Calculated properties

cleavage by F⁻ in water of the Si–N bond of a corner SiF-NH unit in the silicon nitride cage cluster Si₄(NH)₆ with its remaining corners capped by H, with 3 extra explicit water molecules and 1 M etchant, via an associative route
functional: r2SCAN-D4/SMD//B3LYP-D4
remark: this method missed its lab check
relative Gibbs energy of TS2 (hydrogen transfer, 25 °C, separated reactants as zero): 26.0 kJ/mol
ΔG(INT3, adduct) vs. separated reactants at 25 °C: 28.0 kJ/mol

Si-O bond breaking in silicon oxynitride (modeled by the cluster Si(OH)₃-OSi(NH₂)₃) by H2O with assistance from H₃PO₄ in aqueous solution, with 3 extra explicit water molecules and 1 M etchant, via an associative route
functional: LC-ωPBE-D3(BJ)/SMD//B3LYP-D4
remark: this method missed its lab check; in ωB97M-V/SMD it lies below a neighboring minimum, so is no barrier from that side
ΔG‡ of TS2 (2 H transfers) measured from the separated reactants at 25 °C: 53.5 kJ/mol
G(TS3, Si-O breaking) − ΣG(isolated reactants) at 25 °C: 52.5 kJ/mol

wet-etch step in which aqueous OH⁻ with N(CH₃)₄⁺ cleaves the Ge-Ge bond of GeH(GeH₃)(OH)-GeH₃ (cluster model of Ge), 3 more waters included explicitly, 1 mol dm⁻³ etchant with its components already associated, proceeds associatively
functional: ωB97M-V/SMD//B3LYP-D4
remark: this method missed its lab check; the vibrations don't confirm a saddle
relative Gibbs energy of TS2 (Ge-Ge cleavage, 25 °C, separated reactants = 0): 56.4 kJ/mol

Si–Si bond cleavage in the silicon cluster model SiH₃-SiH₃ by HF₂⁻ in aqueous solution, with 2 extra explicit water molecules and 1 M etchant, via an associative route
functional: ωB97M-V/C-PCM//B3LYP-D4
remark: this method missed its lab check; no saddle was found, so a constrained structure stands in for it
relative Gibbs energy of TS2 (Si-Si cleavage, 25 °C, separated reactants = 0): 86.6 kJ/mol

the aqueous cleavage of the Zr-O bond of Zr(OH)3-OZr(OH)3 (a cluster model of ZrO2) by acetic acid, 3 further explicit waters, etchant at 1 mol/L, a path on which the metal first binds the new group
functional: r2SCAN-D4/SMD//B3LYP-D4
remark: this method missed its lab check; in ωB97M-V/SMD it lies below a neighboring minimum, so is no barrier from that side; includes the metal's uptake of water; the metal may hold too few waters; forms with a further bridge, which can be much lower, were left out
relative Gibbs energy of TS2 (hydrogen transfer, 25 °C, separated reactants as zero): -90.0 kJ/mol

the aqueous cleavage of the Si-H bond of SiH(GeH3)2-H (a cluster model of SiGe) by OH⁻ with N(CH3)4⁺, 3 further explicit waters, etchant at 1 mol/L, its parts already together, associative path
functional: LC-ωPBE-D3(BJ)/SMD//B3LYP-D4
remark: this method missed its lab check; no saddle was found, so a constrained structure stands in for it
Gibbs energy at 25 °C of the second transition state, where the silicon–hydrogen bond breaks, referenced to infinitely separated reactants: 69.0 kJ/mol

aqueous cleavage of the Ti-N bond of Ti(NH2)3-NHTi(NH2)3 (a cluster model of a nitrogen-rich nitride of Ti) by H2O2 (keeping its O-O bond), pathway with the entering group first bound to the metal, at 1 M etchant with 3 more explicit waters
functional: ωB97M-V/C-PCM//B3LYP-D4
remark: this method missed its lab check; includes the metal's uptake of water; the metal may hold too few waters; forms with a further bridge, which can be much lower, were left out
relative Gibbs energy of TS2 (hydrogen transfer, 25 °C, separated reactants as zero): -346.2 kJ/mol
relative Gibbs energy of the third transition state (Ti-O bond formation, 25 °C, separated reactants = 0): -353.8 kJ/mol
ΔG of INT3 vs. separated reactants (bond intact, new ligand other than H2O on the metal, 25 °C): -428.2 kJ/mol

the aqueous cleavage of the Si-N bond of Si(SiH3)3-NHSiH3 (a cluster model of silicon-rich nitride) by HF with H3O⁺, 3 further explicit waters, etchant at 1 mol/L, its parts already together, associative path
functional: LC-ωPBE-D3(BJ)/SMD//B3LYP-D4
remark: this method missed its lab check; no saddle was found, so a constrained structure stands in for it
Gibbs energy at 25 °C of the second transition state, where the silicon–nitrogen bond breaks, referenced to infinitely separated reactants: 10.6 kJ/mol